Crystal, Space group, Case, Functional, Remark, Electron effective mass m* [m0]
monoclinic Mo₂S₃Se₃W, "Cm, No. 8", -, rev-vdW-DF2, doubtful, 0.66
cubic CH₄, "I4̄3m, No. 217", pressure: 1 GPa, rVV10, -, 0.64
monoclinic K₂MgSe₃SiTe, "Cm, No. 8", -, DFT-LDA, -, 0.47
ScSbSe3, Cc, -, DFT (PBEsol), -, 0.36
rhombohedral Ba₂O₆SbTl, "R3̄, No. 148", -, hybrid DFT (HSE06), -, 0.25
monoclinic Ga₂Hf₂O₇, "C2/m, No. 12", -, BLYP, -, 0.45
rhombohedral B₂BaGeO₆, "R3̄, No. 148", -, DFT-LDA, -, 1.22
SiSe2, P6322, -, r2SCAN+rVV10, -, 0.23